At the PBEsol level, S-site As (site 2 of 3) in trigonal Pb5SnS3Se3 [P3m1] (As doping level: 16.7%) shows a computed energy separation between the highest filled and lowest empty states of 0.000 eV.
According to HSE06, orthorhombic Mn4BrClI10 [Imm2] has a computed band gap of 0.00 eV.